Simulation summary

[ωB97M-V//ωB97X-D3(BJ)] the gas-phase dissociation Cd(OH)⁺ → Cd + OH⁺ (remark: not checked against measurements): dissociation energy (T = 0 K) = 6.12 eV
[RPBE at r2SCAN's lattice] GaN (gallium nitride), H–H defect pair (H_i–H_i), charge 0, C3v symmetry, local vibrational mode: the 2nd highest of 3, mainly a rattling of the whole H2 molecule, 2-fold degenerate: mode frequency (harmonic) = 1170 cm^-1
[ωB97M-V//ωB97X-D3(BJ)] fragmentation pathway [HfI2]⁺ → HfI + [I]⁺ (gas phase) (remark: not checked against measurements; includes a large, rough spin-orbit shift): dissociation energy (T = 0 K) = 6.62 eV
[RPBE//rev-vdW-DF2] CCH2CH2CCCH2CHC* fragmentation step giving CH2CCCH2CHC* + CH2C* on an Ir(211) slab: energy barrier for the surface reaction from the adsorbed initial state = 1.77 eV
[r2SCAN+rVV10] clean Si(100)-p(2×2) surface with asymmetric dimers, C atom (bonded to 3 H and C) of intact adsorbed acetic acid, surface coverage 0.85 nm⁻²: carbon–hydrogen bond length = 1.09 Å, interatomic distance between bonded C atoms = 1.50 Å, height relative to the topmost heavy atom of the surface before adsorption = 2.5 Å
[DLPNO-CCSD(T)/CBS//B3LYP-D4 plus ωB97M-V/SMD solvation] aqueous oxidation of the Si-H bond of Si(BH3⁻)(SiH3)(OH)-H (a cluster model of silicon with boron) by HO2⁻, 3 more waters included explicitly, 1 mol dm⁻³ etchant, oxidation proceeds stepwise (remark: this method missed its lab check; continuum solvation is poor at so high a charge): ΔG of the reactant complex vs. separated reactants (25 °C) = 17.2 kJ/mol, ΔG_TS1 relative to the sum of the isolated reactants (Si–O bond making, T = 25 °C) = 46.9 kJ/mol, ΔG(separated reactants → intermediate adduct) at 25 °C = 43.5 kJ/mol, Gibbs free energy of TS2 (H–O formation, Si–H and O–O cleavage, H transfer) relative to the separated reactants at 25 °C = 85.0 kJ/mol, G(product complex) − G(separated reactants) at 25 °C = -429.5 kJ/mol
[r2SCAN-D4//ωB97X-D3(BJ)] gaseous AlMe2(NHMe), name: dimethyl(methylamido)aluminium (remark: not checked against measurements): ionization energy (adiabatic) = 8.03 eV
[PBE0-D3(BJ)/SMD//B3LYP-D4 with no outer waters] the aqueous conversion of [Si(C6H5O3)(OH)4]⁻ (trigonal bipyramidal, singlet, ligand bound by 1 phenolic O) to [SiO(C6H5O3)(OH)2]⁻ (tetrahedral, singlet, ligand bound by 1 phenolic O), balanced by liquid water; ligand, in any protonation state: maltolate (remark: not checked against measurements): standard free energy change ΔG° at 25 °C = 1.9 kJ/mol
[rev-vdW-DF2] transition state for N diffusion into Rh(111), 1.8 N/nm², most stable subsurface site at depth ≤ 2.15 Å ↔ most stable site at depth 2.15–4.3 Å: max. host atom displacement = 0.23 Å, elastic strain energy stored in the host lattice = 1.32 eV
[DFT-r2SCAN] Ir(111) under a methylated silica monolayer that faces it with 2 methyl groups and 2 hydroxyl groups per Si8O12 cell, model low-k film (remark: not checked against measurements; an idealized interface): work of adhesion (W_adh) = 0.072 J/m^2
[r2SCAN+rVV10] C2H4 adsorbed on hydroxylated monoclinic HfO2(-111), with 2.3 terminal OH and 2.3 bridging OH per nm², coverage 0.76 per nm², intact (remark: not checked against measurements): E_slab+ads − E_slab − E_ads,free = -0.57 eV
[rev-vdW-DF2] CHCHCH adsorbed on Si-terminated C54-TiSi2(111): minimum adsorbate–surface C–Si distance = 1.83 Å, minimum adsorbate–surface C–Ti distance = 2.39 Å, largest C-H bond length inside the adsorbate = 1.10 Å, d(C–C) in the adsorbate = 1.41 Å
[LC-ωPBE-D3(BJ)/SMD//B3LYP-D4 with no outer waters] aqueous conversion of [Sb(H2SiO4)(OH)2(H2O)]⁻ (seesaw, singlet, ligand bound by 1 O, protonated at O ×2) to [Sb(H3SiO4)(OH)3]⁻ (seesaw, singlet, ligand bound by 1 O, protonated at O ×3), balanced by liquid water; ligand, in any protonation state: silicate (remark: not checked against measurements): standard free energy change ΔG° at 25 °C = -5.2 kJ/mol
[DFT-r2SCAN] Σ3 (110) twist grain boundary in bcc Nb (remark: not checked against measurements): W_sep referenced to bulk-cut surfaces after relaxation = 4.20 J/m^2, single-crystal cleavage work parallel to the boundary planes = 4.45 J/m^2
[HSE06 on r2SCAN+rVV10 geometries] an SnS-type monolayer of SnTe, at +4% biaxial strain, in a form with no polar shift, on the polar form's lattice (remark: not checked against measurements): energy referenced to the polar state = 91.39 meV per 4-atom cell
[RPBE-D3//r2SCAN+rVV10] BCl3 on the bare p(2×2)-reconstructed Ge(100) surface with buckled dimers, molecular adsorption, coverage 0.78 nm⁻² (remark: the same calculation in r2SCAN+rVV10 missed its lab check; partly dissociated, with a bond stretched by over 18%; at best metastable, as a reacted form is lower in r2SCAN+rVV10): E_slab+ads − E_slab − E_ads,free = -0.70 eV
[DLPNO-CCSD(T)/CBS//B3LYP-D4 plus ωB97M-V/SMD solvation] the aqueous cleavage of the Ge-H bond of GeH2(SiH3)-H (a cluster model of SiGe) by OH⁻, 3 further explicit waters, etchant at 1 mol/L, direct path with no adduct (remark: this method missed its lab check; the change with temperature is unreliable; ωB97M-V's barriers for Ge and SiGe are far above those from measured etch rates): log10 k (Eyring, per bond, k in s⁻¹, 80 °C, 1 M etchant) = -8.1
[LAK + Boltzmann transport] Al/Zr-terminated D023 Al3Zr(001) with a flat, clean surface, cleaved so that the top layer lies 2.16 Å above the next layer, (Al), 1×1 cell (remark: the same calculation in r2SCAN missed its lab check on pure metals): diffuse scattering fraction 1 - p (0 for specular scattering) = 0.066, slope of film resistivity versus inverse thickness per surface, thick-film limit = 1.65 μΩ cm nm, diffuse scattering fraction 1 - p before relaxation (0 for specular scattering) = 0.061, (ρ_film − ρ_0)·t/2 for a thick film with two identical, totally diffuse surfaces = 24.90 μΩ cm nm
[HISS] N on O's site in amorphous In-Ga-Zn oxide (In:Ga:Zn = 3:2:1), at an O site originally bonded to Ga at 1.89 Å, Zn at 1.94 Å, In at 2.18 Å, In at 2.49 Å (remark: a learned potential made the glass; not checked against measurements, and a related check on crystals missed; one site in one model): reaction energy for filling the oxygen vacancy with ½N2 (charge state 0 → -1, Fermi level at the CBM, negative if favorable) = -0.74 eV, reaction energy for filling the oxygen vacancy with ½N2 (charge state +2 → -1, Fermi level at the CBM, negative if favorable) = -1.44 eV
[DFT-r2SCAN] molecular O2 trapped interstitially in an amorphous In/Ga/Zn oxide, In:Ga:Zn = 3:1:2, averaged over sites bordering voids, Fermi level at the bottom of the conduction band, O2 gas as reference (remark: a learned potential made the glass; not checked against measurements, and a related check on crystals missed; without dispersion): E_f (q = 0) = 0.81 eV, E_f (q = -1) = 0.41 eV, E_f (q = -2) = 0.29 eV
[harmonic transition-state theory on optB88-vdW//rev-vdW-DF2] the reaction CHCHCHCCH* → CHCHCCH* + CH* on Si-terminated hexagonal MoSi2(10-11) (remark: the same calculation in rev-vdW-DF2 missed its lab check on barriers): log10 of the forward rate constant in s⁻¹ at 200 °C = -0.3, log10 of the forward rate constant in s⁻¹ at 300 °C = 2.1, log10 of the forward rate constant in s⁻¹ at 400 °C = 3.7, log₁₀(k_−1/s⁻¹), reverse step, per site with θ = 1 for each reacting adsorbate, T = 300 °C = 0.3
[ωB97M-V//ωB97X-D3(BJ)] gas-phase dissociative ionization e⁻ + Hdmap → (CH3)2NCH2C(CH3)OH + H⁺ + 2 e⁻, parent molecule: 1-dimethylamino-2-propanol: thermodynamic energy threshold E_thr at 0 K = 17.32 eV
[rev-vdW-DF2] the reaction SiH3OC(CH3)(CHC(CH3)(O))* → SiH2OC(CH3)(CHC(CH3)(O))* + H* on Ni/Si-terminated NiSi(111) (remark: the barrier may be too low, as DFT didn't follow the whole path): TS Si···H distance (bond cleavage) = 2.24 Å, ν_imag of the transition state (magnitude, slab frozen) = 373 cm^-1, net QTAIM charge on the adsorbate in the transition state = -1.69 e, ZPVE correction to the forward barrier height = -0.09 eV
[r2SCAN+rVV10 with PBEsol's Born charges and ε∞] anatase TiO2, (001) film at -3% biaxial strain, space group I41/amd, the ideal anatase cell's axes a ≤ b, single domain at 0 K and fixed strain (remark: this method missed its lab check): average static dielectric constant = 32.1, total (electronic + ionic) out-of-plane dielectric constant = 26.7, static κ along the a axis = 34.8, static ε_r along b = 34.8, c-axis static κ = 26.7
[r2SCAN+rVV10] bare Mo(110) surface, reaction Mo(NtBu)2(NMe2)2 → Mo(NtBu)2(NMe2)* + NMe2* (Mo(NtBu)2(NMe2)2 = bis(tert-butylimido)bis(dimethylamido)molybdenum) at a full inhibitor layer of aniline (bound by aniline → C6H6N* + ½ H2; 2.6 per nm²), less one molecule per cell,, surface cell area 1.54 nm² (remark: an unconfirmed saddle): Bader atomic charge of the N atom taking part in the reaction, at the transition state = -1.19 e
[LAK on r2SCAN geometries] reduced-density amorphous InGaZnO4 (ρ = 5.24 g cm⁻³), Zn atom (bonded to 4 O; 2.54 Å from the defect) at interstitial H (charge -1; as a hydroxyl; nearest metals Zn at 2.4 Å, Zn at 2.5 Å, Zn at 2.6 Å, In at 3.1 Å and Ga at 3.3 Å) (remark: such values missed their lab check; a learned potential made the glass; metals trap two of the electrons, and in HSE06 such forms are almost never as stable as charge +1; includes a lasting rearrangement of the glass): ⁶⁷Zn quadrupolar coupling constant C_Q = 30.6 MHz
[DFT-HSE06] W vacancy in a stack of monoclinic HfO2(010) between W(110) electrodes, outermost electrode layer at interface 1, site coordinated by 2 O + 8 W, 9.4×10¹³ cm⁻² (remark: one site in one model; only its sign was checked against measurements): electron barrier shift (positive for an increase in effective work function) = -0.12 eV
[BEEF-vdW on rescaled rev-vdW-DF2 geometries] one Br-for-Si substitution 5.1 Å deep in PtSi(011) with Si termination, indexed with b < a < c (remark: the same calculation in rev-vdW-DF2 missed its lab check on pure metals): substitutional formation energy E_f (μ_Br from gaseous HBr minus 1/2 H2, μ_Si from bulk solid Si) = 3.19 eV
[DFT-r2SCAN] amorphous GaZnO_x (Ga/Zn = 1/1), Zn atom (neighbours O at 1.89, 1.98, 2.01 and 2.12 Å; nearest metal Zn at 2.80 Å), defect-free quenched configuration #2 (remark: not checked against measurements; a learned potential made the glass): Zn 1s binding energy shift in the initial-state approximation, relative to the Zn mean in the pristine film = -0.03 eV
[DFT-r2SCAN] HfZrO4 (space group Pc), interstitial H next to interstitial H, polar orthorhombic phase, Hf and Zr in alternate (001) planes, charge -2: Bader charge of one O atom 2.8 Å from the defect center = -1.31 e, Bader charge of one Hf atom 2.8 Å from the defect center = 2.62 e, Bader charge of one O atom 2.9 Å from the defect center = -1.33 e, Bader charge of one O atom 3.1 Å from the defect center = -1.36 e, Bader charge of one O atom 3.2 Å from the defect center = -1.32 e, mean Bader charge on 2 O atoms at 3.5 Å from the defect centre = -1.34 e
[scalar-relativistic CCSD(T)] isolated neutral O–Ni atom pair, classical trajectories on the repulsive branch of the lowest potential curve found, at the stated c.m. energy (remark: not checked against measurements): σ_MT(E = 100 eV) = 2.05 Å², σ_MT(E = 300 eV) = 1.18 Å², σ_MT(E = 1000 eV) = 0.594 Å², σ_MT(E = 3000 eV) = 0.264 Å²
[rev-vdW-DF2//r2SCAN+rVV10] (110)-oriented Si with an otherwise H-saturated surface, reaction SiH2CH3* + H* → SiH2* + CH4(g) (elimination from an adsorbed fragment; the group's CH3 leaves with the other site's H) at two bonded surface atoms (Ge-SiH2CH3 and Ge-H), cell area 1.25 nm² (remark: not checked against measurements; the path's product lies well above the lowest): transition-state energy relative to the adsorbed products = 1.01 eV